1. Hg2GeSiP4 (space group I-42m): r²SCAN+rVV10 theoretical bandgap 0.00 eV
2. MgZrBi (space group P4/nmm): r²SCAN+rVV10 mean atomic volume 24.1 Å3/atom
3. HfCr2 (space group Fd-3m): r²SCAN density 10.02 g/cm3, energy above the convex hull of competing phases 81 meV/atom, crystal binding energy relative to isolated atoms 4.38 eV per atom, density of states at the Fermi level 0.42 per eV per atom [experimental value: HfCr2 (C14, P63/mmc): density 10.2 g/cm³]
4. CrW6Mo7Te28 (space group P-6): r²SCAN+rVV10 formation energy per atom -0.20 eV per atom
5. CuTcO4 (space group Pna21): r²SCAN+U+rVV10 net spin moment 0.00 μ_B/atom
6. Rb2BeSiO4 (space group P63mc), (11-20)-oriented surface: r²SCAN surface energy 0.39 J m-2
7. Ir4Si3As2Te3 (space group P-1), (101) surface: r²SCAN+rVV10 surface energy 1.67 J m-2
8. HfTaV2ReOs (space group Cm): r²SCAN theoretical bandgap 0.00 eV
9. LaV15F48 (space group P-1): r²SCAN+U compression modulus 28 GPa
10. Li2SiTeS2 (space group Cmc21): HSE06+D3 formation energy per atom -1.01 eV per atom
11. Ca2Ge3O8 (space group C2/m): HSEsol mean atomic volume 11.3 Å3/atom
12. NaLi2TlP2O7 (space group C2221): HSE06 theoretical smallest direct gap 5.92 eV